First-principles data

1. YNi2Zn10 in Cmcm, no. 63: r²SCAN resistivity times mean free path along worst axis 17.0 ×10⁻¹⁶ Ω m²